r²SCAN gives a Ga atom (with a share of the trapped electrons; neighbours O at 1.84, 1.84 and 1.99 Å; nearest metal In at 2.54 Å; 4.52 Å from the defect) at interstitial H (charge -1; as a hydroxyl; nearest metals Ga at 2.5 Å, In at 2.7 Å, Ga at 3.1 Å, In at 3.2 Å and Ga at 3.2 Å) in amorphous In-Ga oxide (In:Ga = 1:2) (remark: not checked against measurements; a learned potential made the glass; the structure isn't a minimum in HSE06; metals trap two of the electrons, and in HSE06 such forms are almost never as stable as charge +1; includes a lasting rearrangement of the glass; without the cell's charged background, about 0.2 eV higher per unit of positive charge; with the core hole its sign may differ) a Ga 1s XPS binding energy shift (initial-state approximation) referenced to the mean of all Ga sites in the defect-free film of 0.00 eV and an initial-state Ga 1s core-level binding energy shift relative to the same atom in the defect-free structure of 0.12 eV. r²SCAN gives a Ga atom (bonded to 4 O; to 5 O without the defect; 2.37 Å from the defect) at an O vacancy holding one H (charge +1; as H on metal; the missing O was bonded to 2 In and 2 Ga; nearest metals Ga at 1.9 Å, Ga at 2.4 Å, In at 2.4 Å, In at 2.8 Å and In at 3.4 Å) in amorphous In-Ga-Zn oxide (In:Ga:Zn = 2:3:1) (remark: not checked against measurements; a learned potential made the glass; without the cell's charged background, about 0.2 eV higher per unit of positive charge; with the core hole its sign may differ) a Ga 1s XPS binding energy shift (initial-state approximation) referenced to the mean of all Ga sites in the defect-free film of 0.31 eV and an initial-state Ga 1s core-level binding energy shift relative to the same atom in the defect-free structure of -0.09 eV. r²SCAN predicts that a Ga atom (bonded to 4 O; 3.45 Å from the defect) at interstitial H (charge -1; as H on metal; nearest metals Ga at 1.5 Å, In at 2.3 Å, Ga at 2.3 Å, Ga at 3.5 Å and Ga at 3.5 Å) in amorphous oxide of In and Ga in the atomic ratio 1:5 (remark: not checked against measurements; a learned potential made the glass; usually not the lowest form at this charge; includes a lasting rearrangement of the glass; without the cell's charged background, about 0.2 eV higher per unit of positive charge; with the core hole its sign may differ) has a Ga 1s XPS binding energy shift (initial-state approximation) referenced to the mean of all Ga sites in the defect-free film of 0.10 eV and an initial-state Ga 1s core-level binding energy shift relative to the same atom in the defect-free structure of -0.15 eV. r²SCAN predicts that a Ga atom (bonded to 4 O; 2.46 Å from the defect) at interstitial H (charge +1; as a hydroxyl; nearest metals Ga at 2.4 Å, Ga at 2.5 Å, Ga at 2.5 Å, Zn at 3.0 Å and Ga at 3.1 Å) in amorphous oxide of Ga and Zn in the atomic ratio 5:1 (remark: not checked against measurements; a learned potential made the glass; without the cell's charged background, about 0.2 eV higher per unit of positive charge; with the core hole its sign may differ) has a Ga 1s XPS binding energy shift (initial-state approximation) referenced to the mean of all Ga sites in the defect-free film of 0.16 eV and an initial-state Ga 1s core-level binding energy shift relative to the same atom in the defect-free structure of 0.53 eV.